Simulation summary

Compound; Symmetry; Case; Theory; Volume change [%]
IrCo2Ni; #123; under 12 GPa; PBE; -4.804
L10 CoNi; #123; under 15 GPa; PBEsol; -5.529
SrPbBr4; #129; under 8 GPa; r2SCAN+D3(BJ); -20.23
ZnSnO2; #99; under 3 GPa; rev-vdW-DF2; -10.67
ScInN2; I41/amd; at 10 GPa; PBEsol; -4.550
CoSb6Te2; P-62m; at 1 GPa; LDA; -1.776
HfSnS2Se2; #156; under 2 GPa; PBE+D3(BJ); -5.096
Sr2TiSnO6; #87; under 4 GPa; PBE; -2.459
ordered W0.75Mo0.25Se2; #187; under 8 GPa; PBE+D3(BJ); -9.711
AgLiSb2F12; R-3m; at 7.5 GPa; PBEsol; -13.64
In3Ga2AlAsN5; #156; under 4 GPa; PBEsol; -2.917
In2GaAsSb2; #156; under 1.5 GPa; PBE; -3.219